Simulation summary

[HSE06 hybrid DFT] MnFe₅GeGa (space group Amm2): electronic density of states near the Fermi level (within about 0.2 eV) = 0.316 states/eV per atom, near-E_F spin polarization = -16.62 %, maximum atom-resolved spin moment = 3.990 μB
[MACE-MPA-0 (machine-learned potential)] Ga2B2P3Sb (space group R3m), +3% biaxial strain in the (0001) plane: average volume per atom = 19 Å³ per atom
[rev-vdW-DF2] ZrNbPt₁₂Sb₂ (space group I4/mmm): theoretical energy gap = 0.0 eV
[r2SCAN meta-GGA] URuIn₅ (space group P4/mmm) (remark: not the ground state): theoretical energy gap = 0.0 eV